Computed values

According to HSE06, the GeSi₂N₄ (010) surface (#11) (4.4-Å-thick slab) has an ionization potential (IP) of 6.66 eV. At the MS2 level, a sheet of Cd2I3Cl (R-3m) (2 layers) shows an ionization potential (IP) of 6.53 eV.